Computed values

Task: estimate the DFT-HSE06 result for the cesium thallium uranium telluride Cs3TlU2Te6 in C2/m.
Answer: computed band gap 1.4 eV

Q: What does DFT-HSE06 give for the potassium lanthanum oxide KLaO2 in R-3m?
A: The computed band gap is 5.2 eV.